DFT results

Task: estimate the the Boltzmann equation for a metal (on r2SCAN's electron-phonon coupling, with PBEsol's spin-orbit correction) result for AgAuPd (space group Cmmm) (spin-orbit: if heavy).
Answer: intrinsic (phonon-limited) resistivity ρe-ph at room temperature (r²SCAN plus SOC correction, if any) 3.36 micro-ohm cm, phonon-limited resistivity at room temperature along the most conductive direction (r2SCAN, with any spin-orbit correction) 3.08 micro-ohm cm, ratio of worst-direction to best-direction resistivity in r2SCAN, after any SOC correction 1.16, electron λ_mfp (300 K, r2SCAN, any SOC correction applied) 41.6 nm, τ_Drude(300 K) 43.6 fs and electrical resistivity of a square nanowire 8 nm wide at room temperature (r2SCAN, with any SOC correction) 17.8 micro-ohm cm

Task: estimate the phonons alone in r2SCAN, at 300 K result for Ge2Ni3Zn (space group P6/mmm) (spin-orbit: if heavy).
Answer: intrinsic (phonon-limited) resistivity ρe-ph at room temperature (r²SCAN plus SOC correction, if any) 13.80 micro-ohm cm and electron λ_mfp (300 K, r2SCAN, any SOC correction applied) 8.8 nm

Task: estimate the phonons alone in r2SCAN, at 300 K result for Pd6Se2Si (space group P-62m) (spin-orbit: if heavy).
Answer: intrinsic (phonon-limited) resistivity ρe-ph at room temperature (r²SCAN plus SOC correction, if any) 113.97 micro-ohm cm and electron λ_mfp (300 K, r2SCAN, any SOC correction applied) 1.9 nm

Task: estimate the phonons alone in r2SCAN, at 300 K result for Ag3Pd4Zn (space group P4/mmm) (spin-orbit: if heavy).
Answer: intrinsic (phonon-limited) resistivity ρe-ph at room temperature (r²SCAN plus SOC correction, if any) 2.46 micro-ohm cm and electron λ_mfp (300 K, r2SCAN, any SOC correction applied) 49.2 nm

Q: What does the Boltzmann equation for a metal (on r2SCAN's electron-phonon coupling, with PBEsol's spin-orbit correction) give for Au6Pd5Sb (space group P4/mmm) (spin-orbit: if heavy)?
A: The intrinsic (phonon-limited) resistivity ρe-ph at room temperature (r²SCAN plus SOC correction, if any) is 14.60 micro-ohm cm, the phonon-limited resistivity at room temperature along the most conductive direction (r2SCAN, with any spin-orbit correction) is 14.37 micro-ohm cm, the ratio of worst-direction to best-direction resistivity in r2SCAN, after any SOC correction is 1.02, the electron λ_mfp (300 K, r2SCAN, any SOC correction applied) is 12.5 nm, the Drude relaxation time at room temperature (r2SCAN, with any spin-orbit correction) is 15.0 fs and the electrical resistivity of a square nanowire 8 nm wide at room temperature (r2SCAN, with any SOC correction) is 29.9 micro-ohm cm.

Task: estimate the the Boltzmann equation for a metal (on r2SCAN's electron-phonon coupling, with PBEsol's spin-orbit correction) result for LuYPd4Ag4 (space group Amm2) (spin-orbit: if heavy).
Answer: intrinsic (phonon-limited) resistivity ρe-ph at room temperature (r²SCAN plus SOC correction, if any) 7.64 micro-ohm cm, ρph(300 K) along the most conductive axis 5.10 micro-ohm cm, ratio of the resistivity along the least conductive direction to that along the most conductive 2.54, electron λ_mfp (300 K, r2SCAN, any SOC correction applied) 42.6 nm, Drude relaxation time at room temperature (r2SCAN, with any spin-orbit correction) 49.1 fs and electrical resistivity of a square nanowire 8 nm wide at room temperature (r2SCAN, with any SOC correction) 17.3 micro-ohm cm

Q: What does the Boltzmann equation for a metal (on r2SCAN's electron-phonon coupling, with PBEsol's spin-orbit correction) give for GaPt5Zn4 (space group Pmmm) (spin-orbit: if heavy)?
A: The intrinsic (phonon-limited) resistivity ρe-ph at room temperature (r²SCAN plus SOC correction, if any) is 5.43 micro-ohm cm, the phonon-limited resistivity at room temperature along the most conductive direction (r2SCAN, with any spin-orbit correction) is 4.01 micro-ohm cm, the ratio of worst-direction to best-direction resistivity in r2SCAN, after any SOC correction is 1.87, the electron λ_mfp (300 K, r2SCAN, any SOC correction applied) is 26.9 nm, the Drude relaxation time at room temperature (r2SCAN, with any spin-orbit correction) is 20.2 fs and the electrical resistivity of a square nanowire 8 nm wide at room temperature (r2SCAN, with any SOC correction) is 13.7 micro-ohm cm.

Task: estimate the phonons alone in r2SCAN, at 300 K result for CGeMoTi2 (space group Cmcm) (spin-orbit: if heavy).
Answer: intrinsic (phonon-limited) resistivity ρe-ph at room temperature (r²SCAN plus SOC correction, if any) 51.79 micro-ohm cm and electron λ_mfp (300 K, r2SCAN, any SOC correction applied) 4.2 nm